DFT results

We ran r2SCAN+rVV10 on one H2O molecule in amorphous-phase TiO2 (guest at the saddle point, in the migration bottleneck of one glass model, centred 1.59 Å from the nearest atom before gas insertion, tightest contact H to O 1.38 Å) (remark: a learned potential made the glass; bonds of the glass change; for the intact gas, which may also react with the glass; the gas reacts beyond the saddle; a lower path may be missing) and found that its 7th highest harmonic vibrational wavenumber of the guest in the rigid glass is 550 cm^-1 and its 8th highest harmonic vibrational wavenumber of the guest in the rigid glass is 390 cm^-1.

When an S atom (in SH; bonded to H, and to 2 Zr of the surface; accepting an H bond from O) of reacted H2S (split into SH (on Zr) and H (on O)) on hydroxylated monoclinic ZrO2(-111), with 4.5 bridging OH per nm² (coverage 0.75 per nm²) is calculated with r2SCAN ΔSCF on r2SCAN+rVV10 geometries (remark: not checked against measurements; other products may be lower), the S 2p3/2 chemical shift referenced to the sulfur atom bonded to 2 H in the free H2S molecule is -3.73 eV, the initial-state part of BE(S 2p3/2) − BE(2p3/2 of S bonded to 2 H in H2S gas) is -1.13 eV and the final-state effect on the S 2p3/2 core-electron binding energy shift from S bonded to 2 H in gaseous H2S is -2.60 eV.

We ran r2SCAN+rVV10 on polar orthorhombic (Pca21) ZrO2 with Ge on 6.25% of the cation sites ((111) epitaxial film, biaxial strain of -1%, alloy modelled by one Zr30Ge2O64 SQS, spatially uniform switching where the spacer layers turn polar and the polar layers turn into spacers) (remark: this method missed its lab check; real films switch at far lower fields) and found that its theoretical intrinsic coercivity from the steepest slope of the polarization-reversal path, forward is 5.7 MV/cm and its intrinsic coercive field from max. dE/dP along the path, backward switching is 5.8 MV/cm.

We ran LAK on r2SCAN geometries on an H atom (neighbours Ga at 1.57 Å (which has 3 O); nearest O at 2.26 and 2.42 Å) at an O vacancy holding one H (charge 0; as H on metal; the missing O was bonded to 2 Ga and 1 Zn; nearest metals Ga at 1.7 Å, Ga at 1.8 Å, Zn at 2.4 Å, Ga at 2.9 Å and Ga at 3.1 Å) in Ga-Zn-O in the amorphous phase (Ga:Zn at. ratio 5:1) (remark: a learned potential made the glass; this form is never the stable one in HSE06) and found that its site-projected s spin magnetisation (PAW sphere) is 0.001 electrons.

We ran r2SCAN+rVV10 on the reaction O-[C3H9Si]* + MoCl5 → O-MoCl4* + [C3H9Si]Cl at a full inhibitor layer of (dimethylamino)trimethylsilane (bound by SiMe3(NMe2) + H* → SiC3H9* + C2H7N; 2.5 per nm²) on amorphous HfO2 with 6.7 OH per nm² (1.19 nm² cell) (remark: not checked against measurements; an unconfirmed saddle; one patch of a glass that a learned potential made; other bonds change too) and found that its transition-state level, with the zero of energy at the separated reactants is 0.71 eV and its Ea from the adsorbed state is 1.45 eV.

When Ir thermal ALD process IrCl3/CH3CH2I/H2 on Ir(111) (doses: 10 Pa for 2 s then 100 Pa for 10 s then 100 Pa for 10 s, with 5 s purges) is calculated with a mean-field microkinetic model on r2SCAN+rVV10//rev-vdW-DF2 (worse than guessing on published processes) (remark: this model missed its lab check; unlimited, CVD-like growth from an endless supply of gas, with solid C favoured), the net Ir gain per ALD cycle at a substrate temperature of 300 °C is 4.0 atoms/nm².

When the P21/c monoclinic phase of Hf0.5Zr0.5O2 with Ba dopants at 3.12% of cation sites and charge-neutralizing O vacancies at 1.56% of sites (+2% biaxial strain relative to the polar phase's (001) plane, lowest-energy orientation for this phase, one Zr16Hf15BaO63 SQS cell) is calculated with HSE06 on r2SCAN+rVV10 geometries (remark: not checked against measurements), the calculated band-gap energy (counting any defect levels) is 5.36 eV.

When a surface W atom (bonded to 10 W; level with the surface's top heavy atom; one of 16 alike) of bare W(110) is calculated with r2SCAN ΔSCF on r2SCAN+rVV10 geometries (remark: its lab check passed, but had no case like this), the Fermi-referenced W 4f7/2 XPS binding energy calibrated to a single measured peak is 31.16 eV, the XPS chemical shift of W 4f7/2 from the substrate component is -0.23 eV, the W 4f7/2 initial-state shift vs. the substrate line is -0.07 eV and the final-state term of ΔEB(W 4f7/2) relative to the substrate peak is -0.16 eV.

We ran LAK on r2SCAN geometries on an O atom (bonded to 3 In; 3.08 Å from the defect) at an O vacancy (charge 0; the missing O was bonded to 3 In; nearest metals In at 1.8 Å, In at 1.8 Å, In at 3.0 Å, In at 3.2 Å and In at 3.5 Å) in amorphous In-Ga-Zn oxide (In:Ga:Zn = 10:1:1) (remark: such values missed their lab check; a learned potential made the glass) and found that its NQCC C_Q for ¹⁷O is 4.59 MHz.

When the P_i defect in zinc-blende CdS in F-43m, no. 216 (under the most favourable growth conditions for the dopant, Δμ_P = 0 eV relative to the elemental phase) is calculated with r2SCAN with HSE06 band edges (remark: a lower state may be missing; not checked against measurements), the charge-state +2 formation energy (EF at the VB maximum) is 0.67 eV, the charge-state +1 formation energy (EF at the VB maximum) is 1.53 eV, the charge-state 0 formation energy (EF at the VB maximum) is 2.85 eV, the charge-state -1 formation energy (EF at the VB maximum) is 4.71 eV and the defect formation energy E^f for a mid-gap Fermi level is 2.58 eV.

When Tc on Si's site in zinc-blende SiGe in F-43m (an ordered alloy, net spin 1 μB at charge 0 and 0 μB at charge -1) is calculated with HISS (remark: such values missed their lab check), the vertical PL energy, conduction band electron captured by the defect at q = 0 is 0.61 eV, the vertical photoionization energy for electron emission from charge state -1 is 0.72 eV, the vertical photoluminescence energy for hole capture at charge -1 is 0.63 eV and the vertical photoionisation energy for hole release from charge state 0 is 0.74 eV.

We ran DD-PBE0 on an interstitial O2 molecule in amorphous In-Ga-Zn oxide (In:Ga:Zn = 2:1:2) (Fermi level at the conduction band minimum, against O2 gas) (remark: a learned potential made the glass; not checked against measurements, and a related check on crystals missed; without dispersion) and found that its standard deviation of the formation energy across sites adjacent to voids in charge state 0 is 0.43 eV, its standard deviation of the formation energy across sites adjacent to voids in charge state -1 is 0.36 eV and its standard deviation of the formation energy across sites adjacent to voids in charge state -2 is 0.32 eV.

We ran r2SCAN-D4//PBE0-D3(BJ) on the gas-phase reaction RhCp(C2H4)2 → RhCp(C2H4) + C2H4 (remark: not checked against measurements) and found that its bond dissociation energy at 298 K (as an enthalpy) is 180.8 kJ/mol.

We ran r2SCAN+rVV10 with PBEsol's Born charges and ε∞ on perovskite SrTiO3 with 1 In for Ti and 1 interstitial H in 8 formula units (lowest arrangement found, stress-free, space group P1, pseudocubic axes a ≤ b ≤ c, single domain at 0 K and fixed strain) (remark: this method missed its lab check; the cell is polar, so this may be a frozen ferroelectric's response; omits the quantum motion that keeps real SrTiO3 non-polar) and found that its large-signal permittivity along b over ±1 MV/cm is 98.6, its b-axis induced polarization at E = 1 MV/cm (stiffer bias polarity) is 7.97 μC cm⁻², its dielectric energy density at 1 MV/cm applied in the less easily polarised sense of the b axis is 3.35 J/cm³, its induced polarization ΔP at E = 1 MV/cm in the more polarizable sense of b is 9.32 μC cm⁻² and its charged energy density for a b-axis field of 1 MV/cm with the dielectrically softer polarity is 3.92 J/cm³.

We ran LDA on P42/nmc HfO2 containing 6.25 cation% La, 3.12 cation% Ce and compensating vacancies on 1.56% of O sites (fully relaxed, single Hf29La2CeO63 SQS) (remark: the same calculation in r2SCAN+rVV10 missed its lab check; the tetragonal cell is distorted, and is tetragonal only on average) and found that its ΔE relative to the polar Pca2_1 phase is -2.5 meV per formula unit.

We ran PBEsol on r2SCAN geometries on the coherent twin interface on the (111) plane in SiC in F-43m, no. 216 (rotational twin) (remark: not checked against measurements) and found that its fault energy per unit area is -14.0 mJ/m².

We ran transition-state theory on r2SCAN+rVV10 (no better than guessing on published processes) on the initial uptake of bis(ethylcyclopentadienyl)ruthenium after the inhibitor diethyl sulfide (100 Pa; a full layer wherever it stays) on bare Ru(0001) versus methylated amorphous SiO2 (a model of SiOCH), with 2.8 Si-CH3 and 1.4 OH per nm² (precursor at 10 Pa) (remark: this method missed its lab check on sticking probabilities; first steps on ideal surfaces, not a film's selectivity; one patch of a glass that a learned potential made; the slab may have a lower form; this approach missed its lab check on selectivity; uptake on Ru(0001) is rough; uptake on SiOCH may be too high) and found that its log10 of the Ru(0001)/SiOCH uptake rate ratio at 250 °C is 9.1 and its log10 of the Ru(0001)/SiOCH uptake rate ratio at 350 °C is 6.8.

When HfCl4 adsorbed on a full inhibitor layer of aniline (bound by aniline → C6H6N* + ½ H2; 4.3 per nm²), less one molecule per cell, on pristine NiAl(110) (A = 0.92 nm², P = 10 Pa) is calculated with transition-state theory on optB88-vdW//r2SCAN+rVV10 (remark: not checked against measurements; with estimated vibrations), the base-10 logarithm of the equilibrium fractional coverage of the intact adsorbate at 250 °C, without reactions is -5.8.

When polar orthorhombic (Pca21) ZrO2 with Ti on 6.25% of the cation sites (-2% biaxial strain relative to the polar phase's (111) plane, lowest-energy orientation for this phase, one Zr30Ti2O64 SQS cell) is calculated with r2SCAN+rVV10, the average Bader charge of Ti is 2.35 e, the average Bader charge of Zr is 2.69 e and the average Bader charge of O is -1.33 e.

We ran transition-state theory on r2SCAN+rVV10 on the reaction C2H5* + H* → C2H6(g) (recombinative desorption) at the two atoms of one dimer (In-C2H5 and P-H) on otherwise clean InP(001) with the (2×4) mixed-dimer reconstruction (slab model with a 2.77 nm² lateral cell) (remark: this method missed its lab check on barriers; a higher saddle may lie on the way; the surface rearranged as it relaxed) and found that its log10[k(400 °C)/s⁻¹] is 2.0, its log10[k(550 °C)/s⁻¹] is 3.9 and its log10[k(700 °C)/s⁻¹] is 5.3.

When (111) cleavage through a layer of substitutional Pt on Cu sites in Cu in Fm-3m, no. 225 (Γ_Pt = 4.52 nm⁻² (1 per 4 primitive 2D cells), cell charge q = 0, cleaved between atomic planes spaced by 2.06 Å) is calculated with r2SCAN+rVV10 on r2SCAN geometries (remark: not checked against measurements), the relaxed work of separation W_sep (both surfaces combined) is 3.67 J m-2.

We ran HSE06 on an O vacancy with 2 La in place of 2 Hf beside it near the interface of monoclinic HfO2(001) on amorphous SiO2 (0.7 Å into the monoclinic HfO2 from interface 1) (remark: one site in one model; one charge is only metastable; this method missed its lab check) and found that its defect level (-2/-3) measured from the valence band edge of monoclinic HfO2 is 5.91 eV.

We ran HSE06 on interstitial N in alpha-Al2O3 in R-3c (charge 0, spin 1/2, about C1 symmetry, nucleus: O with 4 Al at 1.81 to 2.04 Å, 3.3 Å from the atom with the most spin) and found that its p-orbital spin population in the atom's PAW sphere is 0.022 electrons.

When MoO2Cl2 adsorbed on amorphous InGaZnO4 with 6.9 OH per nm² (1.16 nm² cell, gas at 10 Pa) is calculated with transition-state theory on HSE06-D3(BJ)//r2SCAN+rVV10 (remark: not checked against measurements; one patch of a glass that a learned potential made; the adsorbed molecule has a nearly broken bond; the slab has a lower form), the base-10 logarithm of the equilibrium fractional coverage of the intact adsorbate at 250 °C, without reactions is 0.0.